Simulation summary

At the level of a mean-field microkinetic model on RPBE//rev-vdW-DF2 (worse than guessing on published processes), thermal ALD of Mo on Mo(111) from MoCl4, then Si2H6 (doses: 10 Pa for 2 s then 100 Pa for 10 s, with 5 s purges) (remark: this model missed its lab check; some by-products' volatility is assumed; self-limited growth, with solid MoSi2 favoured) shows a net growth per cycle of molybdenum at a deposition temperature of 200 °C of 0.68 atoms/nm² and a net growth per cycle of molybdenum at a deposition temperature of 300 °C of 2.6 atoms/nm². At the level of a mean-field microkinetic model on RPBE//rev-vdW-DF2 (worse than guessing on published processes), Mo$_{5}$Si$_{3}$ thermal ALD with alternating MoCl$_{4}$ and SiH$_{2}$Cl$_{2}$ pulses, MoCl$_{4}$ first, on Si-terminated Mo$_{5}$Si$_{3}$(110) (doses: 10 Pa for 2 s then 100 Pa for 10 s, with 5 s purges) (remark: this model missed its lab check; some by-products' volatility is assumed; no growth of Mo5Si3; that may be false, as this functional puts deposition too far uphill) shows a net growth per cycle of molybdenum at a deposition temperature of 100 °C of 0.00 atoms/nm², a net growth per cycle of silicon at a deposition temperature of 100 °C of 0.00 atoms/nm², a net growth per cycle of molybdenum at a deposition temperature of 200 °C of 0.00 atoms/nm² and a net growth per cycle of silicon at a deposition temperature of 200 °C of 0.025 atoms/nm². At the level of a mean-field microkinetic model on r²SCAN+rVV10//rev-vdW-DF2 (worse than guessing on published processes), thermal ALD of MoSi2 on Si-terminated hexagonal MoSi2(10-11) from Mo((CH3)3CN)2(N(CH3)2)2, then Si2H6 (doses: 10 Pa for 2 s then 100 Pa for 10 s, with 5 s purges) (remark: this model missed its lab check; growth from the precursor alone may be false; the model has no sink for the precursor's carbon, so any that stays limits growth; saturation is unsure, as dense layers rebuild the surface; no growth of MoSi2, with solid SiC favoured; that may be false, as this functional puts deposition too far uphill; a gap in growth may be false, as a full layer can jam in the model) shows a net growth per cycle of molybdenum at a deposition temperature of 400 °C of 0.00 atoms/nm² and a net growth per cycle of silicon at a deposition temperature of 400 °C of 0.00 atoms/nm².